Task: estimate the rev-vdW-DF2 result for ZrSnMoSe6 (P-31c) (remark: doubtful: the cell and its end members may not have kept one structure).
Answer: energy of mixing from ZrSn2Se6 and ZrMo2Se6 in the P-31c structure 22.79 meV/atom

Task: estimate the rev-vdW-DF2 result for Mo3SnZr2Se12 (P312, no. 149) (remark: doubtful: the cell and its end members may not have kept one structure).
Answer: energy of mixing from ZrSn2Se6 and ZrMo2Se6 in the P-31c structure 51.21 meV/atom